Simulation summary

TiSi, (010) film, about 8 Å thick, with Ta for the outermost Ti; DFT-PBE; DOS within ~0.2 eV of EF: 0.696 states/eV per atom